## tetragonal TiAlN₂ (titanium aluminum nitride) in I4₁/amd, fluorine trapped by the aluminum vacancy, F next to 1 Al and 2 Ti and 4 N, one Ti atom moved from its own site to a site of Al
DFT-r2SCAN results
shortest F-Al distance: 2.01 Å
shortest F-Ti distance: 2.06 Å
shortest F-N distance: 2.09 Å
distance of F from the nearest ideal Ti site (a vacated one): 0.94 Å

## gas-phase dissociation SiCpH → SiH + Cp
CCSD(T)//ωB97X-D3(BJ) results
remark: not checked against measurements
bond dissociation energy at 0 K: 3.07 eV

## the gas-phase dissociation GaMe2(NHMe) → GaMe(NHMe) + CH3
ωB97M-V//ωB97X-D3(BJ) results
remark: not checked against measurements
bond dissociation energy at 0 K: 3.29 eV

## La in place of Hf paired with a vacancy of O at the 180° domain wall on (110) in polar orthorhombic (Pca21) HfO2, with the tetragonal pattern reversed and the polar layers in register, charge +1, defect at (0, 0, 0) and (0.25, -0.25, 0.25) of the non-polar parent's cell, 3-fold O site, one defect per 73 Å² of wall, wall moving with oxygen crossing the cation plane
LDA on r2SCAN+rVV10 geometries results
remark: not checked against measurements; depends on the cell's width
barrier for the same area of wall without the defect: 0.271 eV

## 3C-SiC in F4̄3m, Cᵢ defect, 3C polytype, charge 0, spin 1, about D2d symmetry, nucleus: Si with 4 C at 1.88 to 1.90 Å, 3.05 Å from the atom with the most spin, mean of 4 alike
PBEsol on HSE06 geometries results
remark: not a gapped ground state in this method
net spin on the atom (in its Voronoi cell): 0.004 electrons

## Si-Ge bond breaking by F⁻(aq) in SiGe modeled as a SiH(GeH₃)F-GeH₃ cluster, microsolvated by 3 extra waters, 1 mol/L etchant, associative route
r2SCAN-D4/SMD//B3LYP-D4 results
remark: this method missed its lab check; the change with temperature is unreliable; ωB97M-V's barriers for Ge and SiGe are far above those from measured etch rates
log10 of the Eyring rate per bond in s⁻¹ (80 °C, 1 mol/L of etchant): 5.0

## bond-breaking step MoOF* → MoF* + O* on carbon-precovered molybdenum (110), 8.9 C nm⁻², lateral cell area: 1.12 nm²
r2SCAN+rVV10//rev-vdW-DF2 results
remark: the same calculation in rev-vdW-DF2 missed its lab check on clean surfaces' barriers; the layer has a lower arrangement that the search missed; the surface itself rearranges; the layer rearranges into a higher form than its reference, and a lower one may exist; may include a further rebuilding of the surface
energy of the transition state less that on the clean surface, both relative to the gas: -1.29 eV

## 12.1 N atoms per nm² between two CsCl-type NiAl(110) crystals, stack order bottom → top, close-packed rows ∥
r2SCAN + Landauer transport results
remark: this method missed its lab check on sharp joins of pure metals; an idealized interface; it has moments that may be an artifact; a lower structure may exist
specific resistance: 3.47 fΩ m²
mean electron reflection probability: 78.1 %
Landauer conductance per area: 0.2248 ×10¹⁵ S/m²

## HN(CH₃)₂/Co(0001) adsorption system
optB88-vdW//rev-vdW-DF2 results
remark: the same calculation in rev-vdW-DF2 missed its lab check on binding energies
harmonic free energy of adsorption at 10 Pa (200 °C): 0.14 eV
harmonic free energy of adsorption at 10 Pa (300 °C): 0.40 eV
harmonic free energy of adsorption at 10 Pa (400 °C): 0.65 eV

## a-Ga₂O₃, Ga atom (bonded to 4 O and 1 H; to 5 O without the defect; 1.85 Å from the defect) at an O vacancy holding one H (charge +1; as H on metal; the missing O was bonded to 3 Ga; nearest metals Ga at 1.8 Å, Ga at 1.8 Å, Ga at 2.6 Å, Ga at 3.1 Å and Ga at 3.4 Å)
DFT-r2SCAN results
remark: such values missed their lab check; a learned potential made the glass
quadrupole coupling C_Q of ⁷¹Ga: -13.7 MHz
field-gradient asymmetry η: 0.57

## β-Si3N4(0001) with 6.0 NH2 and 6.0 NH per nm², reaction N-Hf(NEtMe)3* + N2H4 → N-Hf(NEtMe)2(NHNH2)* + HNEtMe (co-reactant's ligand exchange; following N-H* + Hf(NEtMe)4 → N-Hf(NEtMe)3* + HNEtMe; the grafted Hf is bonded to one NH and one NH2 of the surface), 1.50 nm² cell
r2SCAN+rVV10 results
H-N distance at the transition state (a bond that the reaction forms): 1.30 Å
Hf-N distance at the transition state (a bond that the reaction forms): 2.37 Å
N-H distance at the transition state (a bond that the reaction breaks): 1.30 Å
Hf-N distance at the transition state (a bond that the reaction breaks): 2.28 Å
lower bound on the transition state's imaginary frequency: 1158 cm-1

## SiCl3 adsorbed on Si-terminated C49-TiSi2(021) (axes a < c < b)
rev-vdW-DF2 results
shortest bond from adsorbate Si to surface Si: 2.34 Å
longest Cl-Si bond length within the adsorbate: 2.08 Å

## interstitial-type H defect near the boundary of non-crystalline Al₂O₃ on non-crystalline InGaZn₄O₇, 1.7 Å from interface 2 in a-InGaZn₄O₇, bonded to 1 O for q = +1 and to 2 Zn for q = -1, E_F at the VBM of a-InGaZn₄O₇, relative to H₂ molecules
DFT-HSE06 results
remark: one site in one model; its depth differs with its charge; not checked against measurements
formation energy (charge +1): -2.87 eV

## amorphous HfO2 with 6.7 F per nm², surface O atom (bonded to 3 Hf; 2.7 Å below the surface's top heavy atom; one of 12 alike)
PBEsol ΔSCF on r2SCAN+rVV10 geometries results
remark: its lab check passed, but had no case like this; one small patch, and a learned potential made the glass; the surface is metastable, as it has a lower form
core-level O 1s binding energy (from the vacuum level, calibrated to one measured line): 535.88 eV
core-level O 1s binding-energy shift (relative to the substrate's own line): 0.10 eV

## In-Ga-Zn oxide (amorphous, 2:1:1 metal atomic ratio), O atom (bonded to 3 In; 3.09 Å from the defect) at an O vacancy (charge 0; the missing O was bonded to 3 In and 1 Zn; nearest metals Zn at 1.7 Å, In at 2.1 Å, In at 2.1 Å, In at 2.6 Å and In at 3.5 Å)
DFT-r2SCAN results
remark: not checked against measurements; a learned potential made the glass; with the core hole its sign may differ
initial-state O 1s binding-energy shift (relative to its element's mean in the defect-free film): -0.37 eV
initial-state O 1s binding-energy shift (relative to the same atom without the defect): 0.18 eV

## solid Sn(Me)Cl3, molecular crystal, space group Pna21
PBE0-D4//rev-vdW-DF2 results
remark: the same calculation in rev-vdW-DF2 missed its lab check on differences between like compounds
static sublimation energy (no vibrations): 73.1 kJ/mol
sublimation enthalpy at 298 K: 67.7 kJ/mol
D4 dispersion part of the static sublimation energy: 66.3 kJ/mol